At the ωB97M-V//r2SCAN+rVV10 level, the reaction O-H* + MoO2Cl2 → O-MoO2Cl* + HCl at a full inhibitor layer of 2,2,6,6-tetramethyl-3,5-heptanedione (enol) (bound by Hthd + OH* → C11H19O2* + H2O; 1.4 per nm²) on amorphous SiO2 with 4.1 OH/nm² (surface cell area 1.45 nm²) (remark: not checked against measurements; one patch of a glass that a learned potential made; the reference layer relaxed to a lower form; the slab has a lower form) shows an E_TS relative to the separated reactants of 0.16 eV, an E_a from the adsorbed state of 0.90 eV, an energy change of reaction from isolated reactants to adsorbed products of -0.22 eV and an overall energy change of reaction from isolated reactants to isolated products of 0.13 eV.
At the r2SCAN+rVV10 level, the reaction HfCpCl3 → Hf(C5H5)Cl2* + Cl* (with one of the surface's OH pulled off it and onto the Hf in the product's settled form; HfCpCl3 = trichloro(cyclopentadienyl)hafnium) on amorphous Al2O3 with 7.2 OH per nm² (1.11 nm² cell) (remark: this method missed its lab check on barriers; one patch of a glass that a learned potential made; other bonds change too; the saddle may be that of another motion; the slab has a lower form) shows an E_TS relative to the separated reactants of -0.98 eV.
According to rev-vdW-DF2//r2SCAN+rVV10, the reaction [C2H3O2]* + Ru(chd)(CO)3 → [C2H3O2]Ru(chd)(CO)2* + CO (Ru(chd)(CO)3 = tricarbonyl(1,3-cyclohexadiene)ruthenium) at a full inhibitor layer of acetic acid (bound by AcOH → C2H3O2* + ½ H2; 7.6 per nm²) on bare Ru(0001) (1.57 nm² cell) (remark: not checked against measurements; an unconfirmed saddle) has an E_TS relative to the separated reactants of 1.97 eV and an E_a from the adsorbed state of 2.36 eV.
According to rev-vdW-DF2//r2SCAN+rVV10, the reaction MoCp2H2 → C10H11Mo* + H* (by C-H scission; MoCp2H2 = bis(cyclopentadienyl)dihydridomolybdenum) at a full inhibitor layer of acetic acid (bound by AcOH → C2H3O2* + ½ H2; 7.4 per nm²), less one molecule per cell, on bare W(110) slab (surface cell area 1.48 nm²) (remark: not checked against measurements; a higher saddle may lie on the way) has an E_TS relative to the separated reactants of 3.15 eV and an E_a from the adsorbed state of 3.52 eV.
At the rev-vdW-DF2//r2SCAN+rVV10 level, the reaction [C5H7O2]* + Mo(PhEt)2 → [C5H7O2]Mo(PhEt)* + PhEt (Mo(PhEt)2 = bis(ethylbenzene)molybdenum) at a full inhibitor layer of acetylacetone (enol) (bound by Hacac + NH2* → C5H7O2* + NH3; 3.4 per nm²), less one molecule per cell, on a-Si3N4 surface bearing 4.3 NH2 groups and 4.3 NH groups per nm² (surface cell area 1.16 nm²) (remark: not checked against measurements; from a constrained structure, not a true saddle; its edge-sharing tetrahedra may be unusually reactive; one patch of a glass that a learned potential made; the slab has a lower form; the top may be a constrained point on the way into the layer) shows an E_TS relative to the separated reactants of 0.48 eV.